Calculated properties

We ran r2SCAN+rVV10 shifted to the HSE06 gap on Cs2Ce2MgSe6 (C2/m) and found that its static refractive index n(0) is 2.38, its clamped-ion dielectric permittivity ε(∞) is 5.68, its index of refraction n for 589 nm light is 2.92, its long-wavelength birefringence is 0.258, its birefringence (λ = 589 nm) is 0.683 and its E_onset (direct absorption, α = 1/μm) is 2.17 eV.
We ran r2SCAN shifted to the HSE06 gap on Mg2InSbN4 (Pmn21) and found that its static refractive index n(0) is 2.27, its clamped-ion dielectric permittivity ε(∞) is 5.16, its index of refraction n for 589 nm light is 2.45, its long-wavelength birefringence is 0.035, its birefringence (λ = 589 nm) is 0.072 and its E_onset (direct absorption, α = 1/μm) is 2.29 eV.
We ran r2SCAN shifted to the HSE06 gap on Ba3GdIrO6 (R-3c) and found that its static refractive index n(0) is 2.15, its clamped-ion dielectric permittivity ε(∞) is 4.63, its index of refraction n for 589 nm light is 2.22, its long-wavelength birefringence is 0.127, its birefringence (λ = 589 nm) is 0.153 and its Abbe coefficient is 19.
When InPTe4 (P-42c) is calculated with r2SCAN+rVV10 shifted to the HSE06 gap, the static refractive index n(0) is 3.05, the clamped-ion dielectric permittivity ε(∞) is 9.30, the index of refraction n for 589 nm light is 3.92, the long-wavelength birefringence is 0.120, the birefringence (λ = 589 nm) is 0.075 and the E_onset (direct absorption, α = 1/μm) is 1.69 eV.
We ran r2SCAN shifted to the HSE06 gap on K4Nb2Si8O23 (P-1) and found that its static refractive index n(0) is 1.62, its clamped-ion dielectric permittivity ε(∞) is 2.63, its index of refraction n for 589 nm light is 1.64, its long-wavelength birefringence is 0.045, its birefringence (λ = 589 nm) is 0.048 and its Abbe coefficient is 50.
When MgFeAlCr3O8 (P1) is calculated with r2SCAN+U shifted to the HSE06 gap, the static refractive index n(0) is 2.02, the clamped-ion dielectric permittivity ε(∞) is 4.09, the index of refraction n for 589 nm light is 2.08, the long-wavelength birefringence is 0.032, the birefringence (λ = 589 nm) is 0.043 and the Abbe coefficient is 23.
We ran r2SCAN+rVV10 shifted to the HSE06 gap on Tl3OsCl7 (Cm) and found that its static refractive index n(0) is 2.20, its clamped-ion dielectric permittivity ε(∞) is 4.83, its index of refraction n for 589 nm light is 2.37, its long-wavelength birefringence is 0.136, its birefringence (λ = 589 nm) is 0.526 and its E_onset (direct absorption, α = 1/μm) is 1.38 eV.
We ran r2SCAN+rVV10 shifted to the HSE06 gap on KSc(C2O4)2·2H2O (P6222) and found that its static refractive index n(0) is 1.54, its clamped-ion dielectric permittivity ε(∞) is 2.38, its index of refraction n for 589 nm light is 1.56, its long-wavelength birefringence is 0.023, its birefringence (λ = 589 nm) is 0.023 and its Abbe coefficient is 44.
When Cu2NiGeO4 (P2/m) is calculated with r2SCAN+U shifted to the HSE06 gap, the static refractive index n(0) is 2.25, the clamped-ion dielectric permittivity ε(∞) is 5.05, the index of refraction n for 589 nm light is 2.36, the long-wavelength birefringence is 0.242, the birefringence (λ = 589 nm) is 0.318 and the E_onset (direct absorption, α = 1/μm) is 3.29 eV.
When Sr2LaPuO6 (P21/c) is calculated with r2SCAN shifted to the HSE06 gap, the static refractive index n(0) is 1.97, the clamped-ion dielectric permittivity ε(∞) is 3.89, the index of refraction n for 589 nm light is 2.01, the long-wavelength birefringence is 0.024, the birefringence (λ = 589 nm) is 0.026 and the Abbe coefficient is 32.
When RaPb2S3 (Immm) is calculated with r2SCAN shifted to the HSE06 gap+SOC, the static refractive index n(0) is 3.08, the clamped-ion dielectric permittivity ε(∞) is 9.46, the index of refraction n for 589 nm light is 3.80, the long-wavelength birefringence is 0.196, the birefringence (λ = 589 nm) is 0.506 and the E_onset (direct absorption, α = 1/μm) is 1.63 eV.
When Mg2(OH)3Cl (Pnma) is calculated with r2SCAN shifted to the HSE06 gap, the static refractive index n(0) is 1.58, the clamped-ion dielectric permittivity ε(∞) is 2.48, the index of refraction n for 589 nm light is 1.59, the long-wavelength birefringence is 0.009, the birefringence (λ = 589 nm) is 0.010 and the Abbe coefficient is 64.
We ran r2SCAN+U shifted to the HSE06 gap on beta-NaFeO2 and found that its static refractive index n(0) is 1.83, its clamped-ion dielectric permittivity ε(∞) is 3.34, its index of refraction n for 589 nm light is 1.88, its long-wavelength birefringence is 0.027, its birefringence (λ = 589 nm) is 0.031 and its Abbe coefficient is 21.
When orthorhombic perovskite YbCrO3 is calculated with r2SCAN+U shifted to the HSE06 gap, the static refractive index n(0) is 2.15, the clamped-ion dielectric permittivity ε(∞) is 4.62, the index of refraction n for 589 nm light is 2.23, the long-wavelength birefringence is 0.147, the birefringence (λ = 589 nm) is 0.201 and the Abbe coefficient is 17.
We ran r2SCAN+U shifted to the HSE06 gap on Nd2MgFeO6 (P21/c) and found that its static refractive index n(0) is 2.28, its clamped-ion dielectric permittivity ε(∞) is 5.20, its index of refraction n for 589 nm light is 2.72, its long-wavelength birefringence is 0.179, its birefringence (λ = 589 nm) is 0.648 and its E_onset (direct absorption, α = 1/μm) is 2.07 eV.
When YBr3 (R-3) is calculated with r2SCAN+rVV10 shifted to the HSE06 gap, the static refractive index n(0) is 1.86, the clamped-ion dielectric permittivity ε(∞) is 3.47, the index of refraction n for 589 nm light is 1.91, the long-wavelength birefringence is 0.026, the birefringence (λ = 589 nm) is 0.029 and the Abbe coefficient is 27.
When Ba2PI (R-3m) is calculated with r2SCAN+rVV10 shifted to the HSE06 gap, the static refractive index n(0) is 2.34, the clamped-ion dielectric permittivity ε(∞) is 5.46, the index of refraction n for 589 nm light is 2.71, the long-wavelength birefringence is 0.006, the birefringence (λ = 589 nm) is 0.049 and the E_onset (direct absorption, α = 1/μm) is 1.93 eV.
We ran r2SCAN+rVV10 shifted to the HSE06 gap on C14H15ClN2O2S (P-1) and found that its static refractive index n(0) is 1.77, its clamped-ion dielectric permittivity ε(∞) is 3.15, its index of refraction n for 589 nm light is 1.83, its long-wavelength birefringence is 0.116, its birefringence (λ = 589 nm) is 0.160 and its Abbe coefficient is 17.
When AgCoPdO4 (Imma) is calculated with r2SCAN+U shifted to the HSE06 gap, the static refractive index n(0) is 3.12, the clamped-ion dielectric permittivity ε(∞) is 9.73, the index of refraction n for 589 nm light is 4.17, the long-wavelength birefringence is 0.201, the birefringence (λ = 589 nm) is 0.622 and the E_onset (direct absorption, α = 1/μm) is 1.75 eV.
When MnGeOTe (P21/m) is calculated with r2SCAN shifted to the HSE06 gap, the static refractive index n(0) is 3.12, the clamped-ion dielectric permittivity ε(∞) is 9.75, the index of refraction n for 589 nm light is 3.98, the long-wavelength birefringence is 0.408, the birefringence (λ = 589 nm) is 1.122 and the E_onset (direct absorption, α = 1/μm) is 2.03 eV.
When NaPbScF6 (P-31c) is calculated with r2SCAN shifted to the HSE06 gap+SOC, the static refractive index n(0) is 1.57, the clamped-ion dielectric permittivity ε(∞) is 2.46, the index of refraction n for 589 nm light is 1.59, the long-wavelength birefringence is 0.006, the birefringence (λ = 589 nm) is 0.005 and the Abbe coefficient is 43.
We ran r2SCAN+rVV10 shifted to the HSE06 gap on Pb3Te2I2 (C2/m) and found that its static refractive index n(0) is 3.34, its clamped-ion dielectric permittivity ε(∞) is 11.1, its index of refraction n for 589 nm light is 4.65, its long-wavelength birefringence is 0.490, its birefringence (λ = 589 nm) is 1.946 and its E_onset (direct absorption, α = 1/μm) is 1.80 eV.
When C16H18Cl2N4 (P-1) is calculated with r2SCAN+rVV10 shifted to the HSE06 gap, the static refractive index n(0) is 1.74, the clamped-ion dielectric permittivity ε(∞) is 3.02, the index of refraction n for 589 nm light is 1.77, the long-wavelength birefringence is 0.321, the birefringence (λ = 589 nm) is 0.354 and the Abbe coefficient is 31.
When Li4GdSbO6 (C2) is calculated with r2SCAN shifted to the HSE06 gap, the static refractive index n(0) is 1.82, the clamped-ion dielectric permittivity ε(∞) is 3.30, the index of refraction n for 589 nm light is 1.84, the long-wavelength birefringence is 0.051, the birefringence (λ = 589 nm) is 0.054 and the Abbe coefficient is 44.